Simulation summary

| crystal | symmetry | system | theory | remark | result |
|---|---|---|---|---|---|
| wurtzite GaN | - | interstitial oxygen, total magnetic moment 1 μB for q = +1 and 0 μB for q = 0 | HISS + one-dimensional multiphonon theory with HSE06 coupling | the same atoms are lower as another defect; from an extrapolated curve; such values missed their lab check badly, and real capture can be far faster | direct multiphonon capture cross-section at 300 K (hole capture at charge 0) 3.6e-15 cm² |
| a free-standing (001) film of 4 cation layers cut from polar orthorhombic (Pca21) ZrO2 | - | polar axis c, in-plane lattice relaxed, with areas as cut, bare, faces named by its polarization as cut | HSE06 on r2SCAN+rVV10 geometries | not checked against measurements; the film left that phase as it relaxed, and what it became depends on the search; the k-mesh can miss a band edge | ionisation energy (polarization's positive face) 9.13 eV; ionisation energy (polarization's negative face) 9.13 eV; electron affinity (polarization's positive face) 3.28 eV; electron affinity (polarization's negative face) 3.28 eV; theoretical band gap (counting any surface states) 5.85 eV |
| SiF(OSiH3) + F⁻ channel of DEA to gaseous SiF2(OSiH3) | - | - | ωB97M-V//ωB97X-D3(BJ) | not checked against measurements | thermochemical threshold energy at 0 K 1.01 eV |
| gaseous triethylamine (NEt3) | - | N atom (bonded to 3 C), isolated molecule | HSE06 ΔSCF on r2SCAN+rVV10 geometries | - | core-level N 1s binding energy (from the vacuum level, calibrated to one measured line) 404.23 eV; core-level N 1s binding-energy shift (relative to N bonded to 3 H in gaseous NH3) -1.29 eV |
| InGaZnO4 with an amorphous structure | - | Zn atom (bonded to 4 O at 1.89 to 2.12 Å), sample 4, generated by quenching, no defect introduced | LAK on r2SCAN geometries | such values missed their lab check; a learned potential made the glass | quadrupole coupling C_Q of ⁶⁷Zn -30.6 MHz |
| w-ZnO:Ca with Ca at 8.33% of cation sites | - | (0001) film, εxx = εyy = +2%, single SQS cell (Zn44Ca4O48) | r2SCAN+rVV10 | the same calculation in HSE06 missed its lab check | theoretical band gap (counting any defect levels) 1.47 eV |
| Ta2V3Si | P6_3/mmc, #194 | r2SCAN-optimized geometry | HSE06 | - | product ρλ of resistivity and mean free path (constant mean free path, along a) 17.8 ×10⁻¹⁶ Ω m²; product ρλ of resistivity and mean free path (constant mean free path, along c) 9.69 ×10⁻¹⁶ Ω m²; product ρλ of resistivity and mean free path (constant mean free path, from the conductivity's mean over directions) 13.9 ×10⁻¹⁶ Ω m² |
| the gas-phase insertion BCl3 + SiCl2 → BCl2SiCl3 | - | - | CCSD(T)//ωB97X-D3(BJ) | the same calculation in ωB97M-V missed its lab check on activation energies | activation enthalpy at 298 K (from separated reactants, singlet path) 9.2 kJ/mol |
| dissociative electron attachment to gas-phase Ge(SiCl3)Cl3 yielding Ge(SiCl3)Cl2⁻ + Cl | - | - | ωB97M-V//ωB97X-D3(BJ) | not checked against measurements | thermochemical threshold energy at 0 K 0.10 eV |
| the gas-phase insertion SiCl(CH3)3 + SiCl2 → CH3SiCl(CH3)SiCl2CH3 | - | - | PBE0-D3(BJ)//ωB97X-D3(BJ) | the same calculation in ωB97M-V missed its lab check on activation energies | activation enthalpy at 298 K (from separated reactants, singlet path) 84.3 kJ/mol |
| a-Si3N4 with an areal density of 4.3 per nm² for NH2 and 4.3 per nm² for NH | - | reaction C2H5S2* + H* → ethanedithiol at a full inhibitor layer of 1,2-ethanedithiol (bound by ethanedithiol + NH2* → C2H5S2* + NH3; 3.4 per nm²), 1.16 nm² periodic slab model | HSE06-D3(BJ)//r2SCAN+rVV10 | r2SCAN+rVV10 missed its lab check on layers' densities and losses; a lower path may exist; its edge-sharing tetrahedra may be unusually reactive; one patch of a glass that a learned potential made; the products lie above the transition state; the reference surface relaxed to a lower form; the slab has a lower form | activation barrier 2.48 eV |
| decomposition of adsorbed CCHCHCC to adsorbed CCHCHC and adsorbed atomic carbon on the Ru(10-11) surface | - | - | RPBE//rev-vdW-DF2 | - | activation barrier from the adsorbed reactant 0.91 eV |
| amorphous In-Ga-Zn oxide (In:Ga:Zn = 10:1:1) | - | In atom (bonded to 6 O; 2.80 Å from the defect) at an O vacancy holding one H (charge -1; as H on metal; the missing O was bonded to 4 In; nearest metals In at 1.7 Å, In at 1.9 Å, In at 2.2 Å, In at 3.1 Å and In at 3.7 Å) | LAK on r2SCAN geometries | such values missed their lab check, which had only other elements; a learned potential made the glass; it may ionize in a larger cell; metals trap two of the electrons, and in HSE06 such forms are almost never as stable as charge +1 | quadrupole coupling C_Q of ¹¹⁵In 321 MHz |
| initially bare TiN(100) with 8.4 N per 100 Å² replaced by O | - | removal of one surface atom as NO(g), in-plane supercell area: 0.71 nm2 | RPBE//r2SCAN+rVV10 | not checked against measurements; an upper bound | removal energy (at the easiest site found, with any ligands taken from the surface) 7.89 eV |
| bare Mo(110) | - | Cl atom (bonded to 3 Mo of the surface) of the adsorbed product of the step MoOCl4 → MoOCl3* + Cl*, coverage 0.89 per nm² | r2SCAN+rVV10 | the product may have lower forms | shortest bond length Cl-Mo (to the surface) 2.51 Å; longest bond length Cl-Mo (to the surface) 2.58 Å; height above the adsorbate-free surface's top heavy atom 1.9 Å |
| single gas-phase pair of neutral V and In atoms | - | for the lowest-energy unrestricted determinant found | scalar-relativistic r2SCAN | - | expectation value of S² (0.25 Å apart) 2.01; expectation value of S² (0.3 Å apart) 2.01; expectation value of S² (0.35 Å apart) 2.01; expectation value of S² (0.4 Å apart) 2.01; expectation value of S² (0.45 Å apart) 2.01; expectation value of S² (0.5 Å apart) 6.00 |